First-principles data

Formula; Symmetry; Case; Method; Remark; Result
GaAlPAs; P3m1; +1.5% biaxial strain in the (0001) plane; MS2; -; "direction-averaged hole mass m_h (harmonic mean) 0.221 m₀; strain energy per atom 5.375 meV/atom; average in-plane normal stress (+ tensile, − compressive) 2.687 GPa"
PtPd2Zn6; C2/m; -2.25% biaxial strain in the (001) plane, other dimensions held; vdW-DF-C09; -; average DOS within approximately ±0.2 eV of the Fermi level 0.248 states/eV per atom
Mn4V2GeSi; P4/mmm, tetragonal; -; HSE12; -; incompressibility 270 GPa
LiSc2NbO6; R3; -; HSE06; -; "a 5.278 Å; lattice constant c 14.43 Å; theoretical density 4.090 g/cm³; mean nearest-neighbour (NN) spacing 1.978 Å"
Sn2AuCu5; Amm2, orthorhombic; -2.25% biaxial (001) strain at constant perpendicular cell length; r2SCAN; -; "mean nearest-neighbour (NN) spacing 2.606 Å; minimum first-shell distance around Sn 2.665 Å; maximum first-shell Sn–neighbour separation r_max 2.982 Å"
C6H22F4N2Sn; P-1; -; HSE06+D3(BJ); doubtful: it includes the strain energy of another functional's geometry; ΔE_f -0.59 eV atom⁻¹
PdSc2Si2; C2/m, monoclinic; -1.2% [001] uniaxial strain; r2SCAN; doubtful: the average over energy may be far from the value at the Fermi level itself, and can even change the other way; average DOS within approximately ±0.2 eV of the Fermi level 0.666 states/eV per atom
Pd2Co3; R-3m, rhombohedral; magnetic ordering: ferromagnetic; HSE06; -; calculated band gap E_g 0.00 eV
Ti2Sb2TeSe; Imm2; -; PBEsol; -; average DOS within approximately ±0.2 eV of the Fermi level 0.195 states/eV per atom
In5BP5Sb; Pmm2, orthorhombic; -; PBEsol; -; V/N 23.9 Å3/atom
HfCoMnSi2; I-4m2, tetragonal; -; r2SCAN; -; lowest optical phonon frequency at Γ (imaginary shown as negative) 115.2 cm^-1
VCsI6; F-43m, cubic; -; r2SCAN; -; net spin moment 0.01 Bohr magnetons per atom
CuCoTi; I4mm, tetragonal; (001) biaxial strain, ε = +0.8%; r2SCAN; -; "average DOS within approximately ±0.2 eV of the Fermi level 0.637 states/eV per atom; Fermi-surface average of v_F 2.575 10⁵ m/s; spin polarisation of the electronic states near the Fermi level -47.12 %; largest atomic spin magnetic moment 1.283 μ_B; strain energy per atom 1.207 meV/atom; average in-plane normal stress (+ tensile, − compressive) 1.981 GPa"
Pb3GeHg2Te6; Cmmm, orthorhombic; -; LDA; -; average DOS within approximately ±0.4 eV of the Fermi level 0.344 states/eV per atom
natrochalcite-type RbH3Cu2S2O10; -; -; r2SCAN; not the ground state; net spin moment 0.11 Bohr magnetons per atom
In3As2Sb; P-3m1; -; PET-OMat-S (machine-learned potential); -; lowest optical phonon frequency at Γ (imaginary shown as negative) 31.57 cm^-1
La2TaNbN4O2; Pm; -; PBEsol; doubtful; direction-averaged hole mass m_h (harmonic mean) 1.520 m₀
Mo3ReS8; Imm2, orthorhombic; -; r²SCAN-L; -; calculated band gap E_g 0.00 eV
FeTaSc2; Imm2, orthorhombic; -; PET-OMat-S (machine-learned potential); -; incompressibility 97 GPa
Pt2MnSc; P4/mmm, tetragonal; -; SevenNet-0 (machine-learned potential); -; incompressibility 155 GPa
ZrMgK2Se3S; C2/m, monoclinic; C2/m-ordered, unlike-pair fraction 50%; HSE06; -; ΔE_f -1.50 eV atom⁻¹
Al5RuSc; P4/mmm, tetragonal; -; HSE06; -; lowest optical phonon frequency at Γ (imaginary shown as negative) 172.7 cm^-1
BiGa2SbO8; Immm, orthorhombic; with the lattice vectors of In2BiSbO8; PBEsol; -; calculated band gap E_g 0.00 eV
Ti3Co5Al2; P4/mmm; +2.4% biaxial strain in the (001) plane, other dimensions held; WC; -; "average DOS within approximately ±0.2 eV of the Fermi level 0.715 states/eV per atom; spin polarisation of the electronic states near the Fermi level 22.03 %; largest atomic spin magnetic moment 0.975 μ_B"